When Pt₄AgLiIn₂ (space group P4/mmm, #123) (on the lattice of Pt4AgCuIn2) is calculated with PBE, the N(E) within ~0.2 eV of EF is 0.296 states/eV per atom.